DFT results

Q: What does ωB97M-V/SMD//B3LYP-D4 give for the third transition state for hydrolysis of the Si-N bond of Si(OH)3-N(CH3)SiH3, a cluster model of SiCN, by water assisted by H3PO4 in aqueous solution (3 further explicit waters, etchant at 1 mol/L, associative path; at this point: Si-N breaks)?
A: The Wiberg bond index of the Si–N bond to the leaving group is 0.21, the IAO net charge q(Si) of the central atom is 1.88 e and the leaving-nitrogen IAO charge is -0.82 e.

Task: estimate the ωB97M-V/SMD//B3LYP-D4 result for the fourth intermediate in the aqueous cleavage of the Si-N bond of Si(NH2)2(OH)-NHSiH3 (a cluster model of silicon nitride) by H3PO4 (6 further explicit waters, etchant at 1 mol/L, associative path; at this point: adduct).
Answer: Wiberg bond index of the Si–N bond to the leaving group 0.62, IAO net charge q(Si) of the central atom 1.74 e and leaving-nitrogen IAO charge -1.15 e

Task: estimate the ωB97M-V/SMD//B3LYP-D4 result for the initial TS of acidic hydrolytic cleavage of the Si–N bond in SiF3–NHSi(NH2)3 (silicon nitride cluster model) by H3O⁺ in aqueous solution (3 further explicit waters, etchant at 1 mol/L, associative path; at this point: Si-O forms).
Answer: Wiberg bond index of the Si–N bond to the leaving group 0.82, IAO net charge q(Si) of the central atom 2.08 e, leaving-nitrogen IAO charge -1.22 e and bond order (Wiberg) of the nascent Si–O bond 0.05